Computed values

When LaOs2Si2 in I4/mmm, no. 139 is calculated with DFT (r2SCAN) (remark: not checked against measurements), the ρλ along the a axis at constant λ is 22.9 ×10⁻¹⁶ Ω m², the (ρ₀λ)_c, constant mean free path is 10.0 ×10⁻¹⁶ Ω m² and the ρλ averaged over directions at constant λ is 16.1 ×10⁻¹⁶ Ω m².
When the reaction Ti(CH3)2Cp2* → Ti(cyclo[CCHCHCHCH])(CH3)2(Cp)* + H* on Al-terminated Al3Ti(110) precovered with 2.7 CH3CH(CH2)CH3 per nm² (slab cell with a surface area of 1.87 nm²) is calculated with harmonic transition-state theory on RPBE//rev-vdW-DF2 (remark: the program warned about an electronic state; an adsorbed state may be short-lived; it may split as it lands; the barrier may be too high, as the path starts above the reactants' lowest state; may be too fast, as any rise to the separated fragments isn't counted; the reactant is unbound in this method, so this means little), the log10 of the forward rate constant in s⁻¹ at 200 °C is -8.8, the log10 of the forward rate constant in s⁻¹ at 300 °C is -5.1 and the log10 of the forward rate constant in s⁻¹ at 400 °C is -2.5.
We ran DFT (r2SCAN) on the S(N)–V(N) center in wurtzite AlN (q = 0) (remark: such values missed their lab check, which had only other elements) and found that its defect-induced change in the 2p binding energy of one aluminum atom 3.4 Å from the center of the defect (initial-state model, relative to the perfect crystal) is -0.08 eV, its defect-induced change in the 2p binding energy of one aluminum atom 3.5 Å from the center of the defect (initial-state model, relative to the perfect crystal) is 0.12 eV and its defect-induced change in the 2p binding energy of one aluminum atom 3.6 Å from the center of the defect (initial-state model, relative to the perfect crystal) is 0.38 eV.
When the reaction O-[C3H9Si]* + Hf(NMe2)4 → O-Hf(NMe2)3* + [C3H9Si]NMe2 (Hf(NMe2)4 = tetrakis(dimethylamido)hafnium) at a full inhibitor layer of (dimethylamino)trimethylsilane (bound by SiMe3(NMe2) + H* → SiC3H9* + C2H7N; 2.7 per nm²) on amorphous WO3 surface bearing 4.1 OH groups per square nanometer, a model of the native oxide on W metal (at a gas pressure of 10 Pa, in a 1.46 nm² simulation cell) is calculated with transition-state theory on optB88-vdW//r2SCAN+rVV10 (remark: not checked against measurements; a lower path may exist; a surface atom is drawn up, over an unknown barrier; an unconfirmed saddle; one patch of a glass that a learned potential made; with estimated vibrations), the log10 of the net rate per site in s⁻¹ at 150 °C, ignoring competing reactions is -25.7, the log10 of the net rate per site in s⁻¹ at 250 °C, ignoring competing reactions is -21.9 and the log10 of the net rate per site in s⁻¹ at 350 °C, ignoring competing reactions is -19.3.
When a free-standing (01-11) film of 6 cation layers cut from hexagonal (P-3m1) La2O3 (indices based on a 3.9 × 3.9 × 6.1 Å unit cell, 2×1 supercell, coverage of 3 HCl per 55 Å² on each side) is calculated with r2SCAN+rVV10 (remark: not checked against measurements; sensitive to the arrangement of H), the cation Bader charge averaged over cation layer 1 (layer 1 at the face with the higher vacuum level) is 2.09 e, the cation Bader charge averaged over cation layer 2 (layer 1 at the face with the higher vacuum level) is 2.09 e, the cation Bader charge averaged over cation layer 3 (layer 1 at the face with the higher vacuum level) is 2.08 e, the cation Bader charge averaged over cation layer 4 (layer 1 at the face with the higher vacuum level) is 2.08 e, the cation Bader charge averaged over cation layer 5 (layer 1 at the face with the higher vacuum level) is 2.09 e and the cation Bader charge averaged over cation layer 6 (layer 1 at the face with the higher vacuum level) is 2.09 e.
We ran harmonic transition-state theory on RPBE//rev-vdW-DF2 on the reaction Ti(cyclo[CCHCHCHCH])* → Ti* + cyclo[CCHCHCHCH]* on Si-terminated TiSi(210) (axes b < c < a) and found that its log10 of the forward rate constant in s⁻¹ at 200 °C is -6.2, its log10 of the forward rate constant in s⁻¹ at 300 °C is -3.0, its log10 of the forward rate constant in s⁻¹ at 400 °C is -0.6 and its log10 of the site-normalized backward rate constant in s⁻¹ at unit coverages, 300 °C is 9.1.
We ran dielectric-dependent range-separated hybrid r2SCAN on Rh on Mo's site in free-standing monolayer 2H-MoTe2 (remark: a charge is only barely stable; such values missed their lab check) and found that its E(2+/1+) - E_VBM is 0.00 eV, its E_CBM - E(2+/1+) is 1.90 eV and its ε(+2/+1) vs. vacuum is -5.39 eV.
We ran ωB97M-V//ωB97X-D3(BJ) on the reactant-side complex (gas-phase insertion, Al(CH3)2Cl + SiCl2 → Al(SiCl3)(CH3)2) (multiplicity: singlet) (remark: not checked against measurements) and found that its ΔH(298 K) relative to separated reactants is -81.7 kJ mol⁻¹.
When an O atom (bonded to 3 Hf at 2.01 to 2.16 Å; 5.9 Å into the amorphous HfO2 from the interface) in a stack of amorphous HfO2/amorphous InGa3Zn2O8 heterostructure is calculated with HSE06 ΔSCF (remark: atoms' shifts narrowly missed their lab check; one small model of the interface; includes this model's interface dipole), the ΔBE(O 1s) vs. the amorphous InGa3Zn2O8 interior mean is -0.49 eV.
When Pca2_1 Hf0.5Zr0.5O2:Si with 6.25% Si on the cation sublattice and 3.12% uncompensated O vacancies on the O sublattice (0 GPa, one Hf15Zr15Si2O62 quasirandom supercell, spatially uniform +P to −P switching, tetragonal pathway) is calculated with r2SCAN+rVV10 (remark: this method missed its lab check; the polar phase is strongly distorted; real films switch at far lower fields), the forward intrinsic coercive field (maximum-slope estimate from the switching path) is 14.8 MV/cm and the backward intrinsic coercive field (maximum-slope estimate from the switching path) is 5.9 MV/cm.
When the reaction Ru(dmbd)(CO)3* + O* → Ru(CH3C(CH)C(CH2)CH3)(CO)3* + OH* on Ru(0001) precovered with 7.5 O per nm² (1.59 nm² cell, dmbd: 2,3-dimethylbutadiene) is calculated with rev-vdW-DF2 (remark: this method missed its lab check on clean surfaces' barriers; the clean surface's cell may differ in width), the ΔETS relative to the clean surface (gas-phase reference for both) is 1.51 eV.
We ran rev-vdW-DF2 on Al(CH3)3 on the Al/Ni-terminated (110) facet of NiAl after preadsorption of 1.8 Cp rings per nm² (slab cell with a surface area of 1.64 nm²) (remark: this method missed its lab check on clean surfaces; the clean surface's cell may differ in width) and found that its change in adsorption energy relative to the clean surface (positive = weaker binding) is 0.02 eV.